formula, symmetry, theory, formation energy per atom [eV atom⁻¹]
hexagonal C2 Ge1 Hf4 S1, "P6̄m2, #187", PET-OMat-S (machine-learned potential), -1.11
cubic Cu4 In1 Y1, "F4̄3m, #216", MACE-MPA-0 (machine-learned potential), -0.28
cubic Li1 Pb1 Pd1 Y1, "F4̄3m, #216", DFT (LDA), -0.75
monoclinic Li2 Na1 O4 Ta1, "C2/m, #12", r²SCAN+D3(BJ)-ATM, -2.59